With DFT (PBEsol), we obtain for Si3N4 (P6_3/m) (β-Si3N4-type phase, (11-20)[0001] slip system, shear with all other strains free to relax) a shear stress based on instantaneous area at a shear strain γ of 21% of 17.3 GPa, a shear stress based on instantaneous area at a shear strain γ of 24.5% of 19.1 GPa, a shear stress based on instantaneous area at a shear strain γ of 26.2% of 19.5 GPa and a shear stress based on instantaneous area at a shear strain γ of 27.1% of 19.1 GPa. Calculations on an ordered alloy formed by replacing 1 out of every 32 Si atoms with As in Si (Fd-3m) (charge-neutral Si31As cell with I-43m symmetry, sheared on the (111) plane in the [11-2] direction, remaining stresses relaxed to zero) with r2SCAN meta-GGA yield a shear stress based on instantaneous area at a shear strain γ of 42% of 9.02 GPa and a shear stress based on instantaneous area at a shear strain γ of 45.5% of 8.58 GPa. Calculations on InP (F-43m) (fully relaxed (001)[110] shear deformation) with DFT (PBEsol) yield a shear stress based on instantaneous area at a shear strain γ of 21% of 7.70 GPa, a shear stress based on instantaneous area at a shear strain γ of 24.5% of 8.39 GPa, a shear stress based on instantaneous area at a shear strain γ of 28% of 8.89 GPa, a shear stress based on instantaneous area at a shear strain γ of 30.2% of 8.96 GPa, a shear stress based on instantaneous area at a shear strain γ of 31.5% of 8.95 GPa and a shear stress based on instantaneous area at a shear strain γ of 33.2% of 8.78 GPa. With RPBE, we obtain for Mo (Im-3m) (fully relaxed (001)[100] shear deformation) a shear stress based on instantaneous area at a shear strain γ of 21% of 18.8 GPa, a shear stress based on instantaneous area at a shear strain γ of 22.8% of 19.6 GPa, a shear stress based on instantaneous area at a shear strain γ of 24.5% of 20.0 GPa, a shear stress based on instantaneous area at a shear strain γ of 26.2% of 19.4 GPa and a shear stress based on instantaneous area at a shear strain γ of 28% of 18.1 GPa. With DFT (PBEsol), we obtain for Ge (Fd-3m) (fully relaxed (111)[11-2] shear deformation) a shear stress based on instantaneous area at a shear strain γ of 21% of 4.68 GPa, a shear stress based on instantaneous area at a shear strain γ of 24.5% of 4.74 GPa, a shear stress based on instantaneous area at a shear strain γ of 28% of 4.70 GPa and a shear stress based on instantaneous area at a shear strain γ of 31.5% of 4.60 GPa. With RPBE, we obtain for PtAl2 (Fm-3m) (fluorite phase, (001)[100] shear deformation with the remaining strain components free to relax) a shear stress based on instantaneous area at a shear strain γ of 1.4% of 0.64 GPa, a shear stress based on instantaneous area at a shear strain γ of 3.5% of 1.50 GPa, a shear stress based on instantaneous area at a shear strain γ of 7% of 2.43 GPa and a shear stress based on instantaneous area at a shear strain γ of 8.8% of 2.85 GPa. Calculations on BAs (F-43m) (in shear on (111) along [-1-12], other stresses relaxed) with RPBE yield a shear stress based on instantaneous area at a shear strain γ of 21% of 24.5 GPa, a shear stress based on instantaneous area at a shear strain γ of 24.5% of 26.2 GPa and a shear stress based on instantaneous area at a shear strain γ of 28% of 25.5 GPa. Calculations on LiNbO3 (R3c) (LiNbO3-type phase, under pure shear stress on (0001) along [2-1-10]) with DFT (PBEsol) yield a shear stress based on instantaneous area at a shear strain γ of 1.4% of 0.82 GPa, a shear stress based on instantaneous area at a shear strain γ of 3.5% of 2.08 GPa, a shear stress based on instantaneous area at a shear strain γ of 7% of 4.22 GPa, a shear stress based on instantaneous area at a shear strain γ of 10.5% of 6.03 GPa, a shear stress based on instantaneous area at a shear strain γ of 12.2% of 6.64 GPa and a shear stress based on instantaneous area at a shear strain γ of 14% of 6.94 GPa. With RPBE, we obtain for SiC (F-43m) (fully relaxed (111)[11-2] shear deformation) a shear stress based on instantaneous area at a shear strain γ of 1.4% of 2.06 GPa, a shear stress based on instantaneous area at a shear strain γ of 3.5% of 4.96 GPa, a shear stress based on instantaneous area at a shear strain γ of 7% of 9.32 GPa, a shear stress based on instantaneous area at a shear strain γ of 10.5% of 13.1 GPa, a shear stress based on instantaneous area at a shear strain γ of 14% of 16.3 GPa and a shear stress based on instantaneous area at a shear strain γ of 17.5% of 19.0 GPa. Calculations on an ordered alloy formed by replacing 1 out of every 8 Al atoms with Mg in AlN (P6_3mc) (wurtzite, charge-neutral Al7MgN8 supercell, space group P3m1, (10-10)[-12-10] shear, other stress components relaxed) with r2SCAN meta-GGA yield a shear stress based on instantaneous area at a shear strain γ of 1.4% of 0.67 GPa, a shear stress based on instantaneous area at a shear strain γ of 3.5% of 2.66 GPa, a shear stress based on instantaneous area at a shear strain γ of 7% of 6.22 GPa, a shear stress based on instantaneous area at a shear strain γ of 10.5% of 9.52 GPa, a shear stress based on instantaneous area at a shear strain γ of 14% of 12.2 GPa and a shear stress based on instantaneous area at a shear strain γ of 17.5% of 14.1 GPa. With DFT (PBEsol), we obtain for GaN (P6_3mc) (wurtzite, (0001)[1-100] shear under constant 2 GPa hydrostatic tension, other stress components relaxed, stress and strain relative to the hydrostatic state) a shear stress based on instantaneous area at a shear strain γ of 35.9% of 19.3 GPa and a shear stress based on instantaneous area at a shear strain γ of 36.8% of 17.5 GPa. With DFT (PBEsol), we obtain for ZnO (P63mc) (wurtzite structure, in shear on (11-20) along [0001], other stresses relaxed) a shear stress based on instantaneous area at a shear strain γ of 21% of 7.54 GPa and a shear stress based on instantaneous area at a shear strain γ of 24.5% of 8.66 GPa. Calculations on Ru (P6_3/mmc) (fully relaxed (11-22)[11-2-3] shear deformation) with RPBE yield a shear stress based on instantaneous area at a shear strain γ of 1.4% of 2.74 GPa, a shear stress based on instantaneous area at a shear strain γ of 3.5% of 6.77 GPa, a shear stress based on instantaneous area at a shear strain γ of 7% of 12.9 GPa, a shear stress based on instantaneous area at a shear strain γ of 10.5% of 17.7 GPa, a shear stress based on instantaneous area at a shear strain γ of 14% of 20.7 GPa and a shear stress based on instantaneous area at a shear strain γ of 17.5% of 21.3 GPa. Calculations on WSi2 (I4/mmm) (C11b-type structure, fully relaxed shear deformation in the (010)[100] system) with RPBE (remark: past the first instability in r2SCAN) yield a shear stress based on instantaneous area at a shear strain γ of 17.5% of 28.3 GPa, a shear stress based on instantaneous area at a shear strain γ of 21% of 31.2 GPa, a shear stress based on instantaneous area at a shear strain γ of 24.5% of 33.1 GPa, a shear stress based on instantaneous area at a shear strain γ of 28% of 33.7 GPa, a shear stress based on instantaneous area at a shear strain γ of 29.8% of 33.3 GPa and a shear stress based on instantaneous area at a shear strain γ of 31.5% of 8.94 GPa. With r2SCAN meta-GGA, we obtain for SrTiO3 (Pm-3m) (cubic perovskite structure, in shear on (110) along [001], other stresses relaxed) (remark: in r2SCAN the structure is unstable, or nearly so, even before it's strained) a shear stress based on instantaneous area at a shear strain γ of 42% of 40.2 GPa, a shear stress based on instantaneous area at a shear strain γ of 45.5% of 40.1 GPa, a shear stress based on instantaneous area at a shear strain γ of 49% of 39.4 GPa and a shear stress based on instantaneous area at a shear strain γ of 52.5% of 38.2 GPa. Calculations on Au (Fm-3m) (fully relaxed (110)[1-10] shear deformation) with DFT (PBEsol) (remark: so low a stress is rough, and there may be a later peak) yield a shear stress based on instantaneous area at a shear strain γ of 15.8% of 0.92 GPa, a shear stress based on instantaneous area at a shear strain γ of 17.5% of 0.88 GPa and a shear stress based on instantaneous area at a shear strain γ of 21% of 0.76 GPa. With RPBE, we obtain for GaAs (F-43m) (fully relaxed (111)[11-2] shear deformation) a shear stress based on instantaneous area at a shear strain γ of 1.4% of 0.45 GPa, a shear stress based on instantaneous area at a shear strain γ of 3.5% of 1.09 GPa, a shear stress based on instantaneous area at a shear strain γ of 7% of 2.06 GPa, a shear stress based on instantaneous area at a shear strain γ of 10.5% of 2.90 GPa, a shear stress based on instantaneous area at a shear strain γ of 14% of 3.60 GPa and a shear stress based on instantaneous area at a shear strain γ of 17.5% of 4.19 GPa. With r2SCAN meta-GGA, we obtain for Ir (Fm-3m) (under a constant hydrostatic tension of 2 GPa, in shear on (111) along [11-2], other stresses relaxed, stress and strain counted from the hydrostatic state) a shear stress based on instantaneous area at a shear strain γ of 1.4% of 2.90 GPa, a shear stress based on instantaneous area at a shear strain γ of 3.5% of 7.07 GPa, a shear stress based on instantaneous area at a shear strain γ of 7% of 13.1 GPa and a shear stress based on instantaneous area at a shear strain γ of 10.5% of 17.6 GPa. With r2SCAN meta-GGA, we obtain for CoSi2 (Fm-3m) (fluorite-type structure, under a constant hydrostatic pressure of 4 GPa, in shear on (001) along [110], other stresses relaxed, stress and strain counted from the hydrostatic state) (remark: past the first instability in r2SCAN) a shear stress based on instantaneous area at a shear strain γ of 14% of 11.8 GPa. Calculations on RuAl (Pm-3m) (in shear on (110) along [1-11], other stresses relaxed) with r2SCAN meta-GGA yield a shear stress based on instantaneous area at a shear strain γ of 1.4% of 1.44 GPa, a shear stress based on instantaneous area at a shear strain γ of 3.5% of 3.59 GPa, a shear stress based on instantaneous area at a shear strain γ of 7% of 7.17 GPa, a shear stress based on instantaneous area at a shear strain γ of 10.5% of 10.6 GPa, a shear stress based on instantaneous area at a shear strain γ of 14% of 13.7 GPa and a shear stress based on instantaneous area at a shear strain γ of 17.5% of 16.3 GPa. Calculations on Al (Fm-3m) (fully relaxed (001)[100] shear deformation) with RPBE yield a shear stress based on instantaneous area at a shear strain γ of 1.4% of 0.45 GPa, a shear stress based on instantaneous area at a shear strain γ of 3.5% of 1.11 GPa, a shear stress based on instantaneous area at a shear strain γ of 7% of 2.21 GPa, a shear stress based on instantaneous area at a shear strain γ of 10.5% of 3.17 GPa and a shear stress based on instantaneous area at a shear strain γ of 14% of 3.85 GPa. With r2SCAN meta-GGA, we obtain for TaN (P-6m2) (WC-type phase, under pure shear stress on (10-10) along [0001]) a shear stress based on instantaneous area at a shear strain γ of 15.4% of 27.5 GPa, a shear stress based on instantaneous area at a shear strain γ of 17.5% of 26.9 GPa and a shear stress based on instantaneous area at a shear strain γ of 21% of 24.4 GPa. Calculations on TiSi2 (Fddd) (C54 crystal, b axis shortest and c longest, [01-1](011) shear loading, all stresses but the applied shear relaxed) with RPBE yield a shear stress based on instantaneous area at a shear strain γ of 1.4% of 1.77 GPa, a shear stress based on instantaneous area at a shear strain γ of 3.5% of 4.34 GPa, a shear stress based on instantaneous area at a shear strain γ of 7% of 8.27 GPa, a shear stress based on instantaneous area at a shear strain γ of 10.5% of 12.0 GPa, a shear stress based on instantaneous area at a shear strain γ of 14% of 15.4 GPa and a shear stress based on instantaneous area at a shear strain γ of 17.5% of 17.7 GPa. Calculations on Pd (Fm-3m) (fully relaxed (111)[1-10] shear deformation) with r2SCAN meta-GGA (remark: a lower, probably false magnetic state was set aside) yield a shear stress based on instantaneous area at a shear strain γ of 14% of 1.92 GPa, a shear stress based on instantaneous area at a shear strain γ of 15.8% of 2.12 GPa, a shear stress based on instantaneous area at a shear strain γ of 16.6% of 2.16 GPa, a shear stress based on instantaneous area at a shear strain γ of 17.5% of 2.17 GPa, a shear stress based on instantaneous area at a shear strain γ of 19.2% of 2.11 GPa and a shear stress based on instantaneous area at a shear strain γ of 21% of 1.84 GPa. With RPBE, we obtain for C (Fd-3m) (relaxed shear on the (111) plane in the [11-2] direction at a fixed hydrostatic pressure of −2 GPa, stress and strain measured from equilibrium at that pressure) a shear stress based on instantaneous area at a shear strain γ of 21% of 76.2 GPa, a shear stress based on instantaneous area at a shear strain γ of 24.5% of 82.3 GPa, a shear stress based on instantaneous area at a shear strain γ of 28% of 86.5 GPa, a shear stress based on instantaneous area at a shear strain γ of 30.2% of 88.3 GPa, a shear stress based on instantaneous area at a shear strain γ of 31.5% of 88.0 GPa and a shear stress based on instantaneous area at a shear strain γ of 32.4% of 86.6 GPa. Calculations on NiAl (Pm-3m) (fully relaxed (110)[001] shear deformation) with r2SCAN meta-GGA yield a shear stress based on instantaneous area at a shear strain γ of 1.4% of 1.85 GPa, a shear stress based on instantaneous area at a shear strain γ of 3.5% of 4.62 GPa, a shear stress based on instantaneous area at a shear strain γ of 7% of 8.99 GPa, a shear stress based on instantaneous area at a shear strain γ of 10.5% of 12.7 GPa, a shear stress based on instantaneous area at a shear strain γ of 14% of 15.6 GPa and a shear stress based on instantaneous area at a shear strain γ of 17.5% of 17.5 GPa. With r2SCAN meta-GGA, we obtain for Cu (Fm-3m) (fully relaxed (001)[100] shear deformation) a shear stress based on instantaneous area at a shear strain γ of 12.2% of 6.92 GPa. With DFT (PBEsol), we obtain for SiO2 (P3121) (α-quartz structure, in shear on (0001) along [-12-10], other stresses relaxed) (remark: the indices depend on the axes' setting, which may be turned 180° about c from the usual one; past the first instability in r2SCAN) a shear stress based on instantaneous area at a shear strain γ of 14% of 6.50 GPa, a shear stress based on instantaneous area at a shear strain γ of 17.5% of 8.53 GPa and a shear stress based on instantaneous area at a shear strain γ of 17.9% of 8.78 GPa. Calculations on Pt (Fm-3m) (fully relaxed (111)[11-2] shear deformation) with RPBE (remark: so low a stress is rough, and there may be a later peak; sensitive to the electronic smearing) yield a shear stress based on instantaneous area at a shear strain γ of 1.4% of 0.55 GPa, a shear stress based on instantaneous area at a shear strain γ of 3.5% of 1.08 GPa, a shear stress based on instantaneous area at a shear strain γ of 4.4% of 1.19 GPa, a shear stress based on instantaneous area at a shear strain γ of 5.2% of 1.22 GPa, a shear stress based on instantaneous area at a shear strain γ of 6.1% of 1.19 GPa and a shear stress based on instantaneous area at a shear strain γ of 7% of 1.13 GPa. Calculations on HfO2 (P2_1/c) (monoclinic baddeleyite phase, a < b < c, β = 100°, sheared on the (011) plane in the [100] direction, other stresses relaxed to zero) with RPBE yield a shear stress based on instantaneous area at a shear strain γ of 1.4% of 1.33 GPa, a shear stress based on instantaneous area at a shear strain γ of 3.5% of 3.20 GPa, a shear stress based on instantaneous area at a shear strain γ of 5.2% of 4.62 GPa, a shear stress based on instantaneous area at a shear strain γ of 6.1% of 5.23 GPa, a shear stress based on instantaneous area at a shear strain γ of 7% of 5.78 GPa and a shear stress based on instantaneous area at a shear strain γ of 8.8% of 6.40 GPa. Calculations on LiTaO3 (R3c) (LiNbO3-type structure, in shear on (0001) along [-1100], other stresses relaxed) with RPBE yield a shear stress based on instantaneous area at a shear strain γ of 12.1% of 6.88 GPa and a shear stress based on instantaneous area at a shear strain γ of 14% of 6.76 GPa. Calculations on MoSi2 (I4/mmm) (C11b lattice, shear plane (110), shear direction [1-11], 4 GPa isotropic pressure maintained, all other σij relaxed, σ and ε taken from the pressurized state) with DFT (PBEsol) yield a shear stress based on instantaneous area at a shear strain γ of 21% of 30.0 GPa, a shear stress based on instantaneous area at a shear strain γ of 24.5% of 31.1 GPa, a shear stress based on instantaneous area at a shear strain γ of 28% of 30.6 GPa and a shear stress based on instantaneous area at a shear strain γ of 31.5% of 28.0 GPa.